rhombohedral Co<sub>3</sub>BeSi<sub>4</sub> (#166); PBEsol; elastic shear modulus: 83 GPa; modulus of elasticity in tension: 218 GPa
Zr5Ti4 (P6/mmm); r2SCAN; mass density: 5.73 g/cm³; ΔE vs. competing phases: 50 meV/atom; cohesion energy: 5.19 eV atom⁻¹; total density of states (TDOS) at E<sub>F</sub>: 0.83 per eV per atom
cubic Ca<sub>2</sub>O (#225); r2SCAN; mean atomic volume: 17.9 Å3/atom
Rb2CdZn4As4 (Cmcm), (111) surface; r2SCAN; E<sub>surf</sub>: 0.44 J/m2
hexagonal PbDyBi<sub>3</sub>Si<sub>3</sub>O<sub>13</sub> (#173); r2SCAN; K<sub>0</sub>: 82 GPa
rhombohedral Ba<sub>2</sub>Nd<sub>7</sub>P<sub>6</sub> (#166); PBEsol; E<sub>f</sub>: -1.22 eV atom⁻¹
rhombohedral ZnBeSe<sub>2</sub> (#160), temperature: 300; PBEsol; phonon thermal conductivity κ<sub>ph</sub> in the best heat-conducting direction at room temperature (Boltzmann transport, PBEsol functional): 24.80 W/(m K); directionally averaged isotopically pure lattice thermal conductivity κ<sub>lat</sub> at room temperature from the Boltzmann transport equation with the PBEsol functional: 25.37 W/(m K); proportion of heat-carrying phonon scattering caused by 4-phonon interactions at room temperature (Peierls-Boltzmann equation, DFT-PBEsol): 11.0 %; Λ<sub>50</sub> (PBEsol phonon BTE, 300 K): 117.5 nm; κ<sub>lat</sub> (a axis, 300 K, PBEsol BTE): 24.80 W/(m K); b-axis lattice thermal conductivity κ<sub>lat</sub> at room temperature (PBEsol, phonon BTE): 24.80 W/(m K)
monoclinic Li<sub>2</sub>Sr<sub>2</sub>Ca<sub>2</sub>Ge<sub>2</sub>Te<sub>4</sub>Se<sub>3</sub> (#8); r2SCAN; optical permittivity ε<sub>opt</sub>: 9.01
tetragonal Co<sub>4</sub>Pt (#87), (231) face; r2SCAN; electron work function: 4.65 eV
trigonal Na<sub>3</sub>Mn<sub>6</sub>Ga<sub>2</sub>As<sub>6</sub>Te<sub>2</sub> (#164), (0001) face; r2SCAN; E<sub>surf</sub>: 0.29 J/m2
orthorhombic InSbSe (#62), temperature: 600, bands: hse06, carriers: electrons, doping: 19; perturbation theory (r2SCAN); AMSET input high-frequency relative permittivity: 10.1
LaCoTeO6 (P312), temperature: 300; r2SCAN; κ<sub>L</sub>,c(300 K) from DFT (r2SCAN) + phonon BTE: 7.97 W/(m K)